First-principles data

- Ag₂Al₂TeS₃ [No. 5]: DFT-HSE06 calculated minimum direct energy gap 2.66 eV, calculated E_g^SOC 2.55 eV
- Ag₂HgGeS₄ [No. 121]: DFT-r2SCAN bulk modulus B_0 61 GPa
- Na2CuAlP2 [Ibam]: r2SCAN+rVV10 total magnetic moment per atom 0.00 Bohr magnetons per atom
- Cu₂CdSnTe₄ [No. 121], Mg interstitial: the study of a defect (r2SCAN+rVV10, against HSE06's band edges) defect formation energy at mid-gap under the most favorable growth conditions 1.91 eV, energy to form the interstitial from its elemental reservoir at a mid-gap Fermi level 0.08 eV
- Ba₂BiIrO₆ [No. 148]: DFT-r2SCAN (remark: the magnetic order is undecided) total magnetic moment per atom 0.20 Bohr magnetons per atom
- La₇ScInAl₇O₂₄ [No. 1]: r2SCANh total magnetic moment per atom 0.00 Bohr magnetons per atom
- Mn3InC [Pm-3m]: DFT-r2SCAN atomic volume 13.6 Å³/atom
- Sr₂CaZr₃O₉(110) surface [No. 123], atoms: as cut, against: GaAs: band alignment (HSE06, as a correction to r2SCAN+rVV10) ΔE_c relative to GaAs (HSE06) -0.54 eV, HSE06 VBO for holes coming from GaAs 3.97 eV, minimum band offset relative to GaAs (HSE06) -0.54 eV
- La₂W₁₉O₅₇ [No. 2]: DFT-r2SCAN atomic volume 13.6 Å³/atom
- SrCaYBiO₆ [No. 2]: HSEsol total magnetic moment per atom 0.00 Bohr magnetons per atom
- V₃B₂ [No. 127], S interstitial: DFT-r2SCAN M_tot(host cell + one S atom) − M_tot(host cell) 0.00 μB
- CdZn₂Te₂S [No. 36]: r2SCAN+rVV10 maximum eigenvalue of the hole effective-mass tensor 1.51 mₑ, vertical energy spacing from the valence band edge to the next band below 0.05 eV, minimum energy spacing between the highest and second-highest valence bands near the band edge 0.02 eV, energy separation between the VBM and the opposite-spin valence band edge 0.00 eV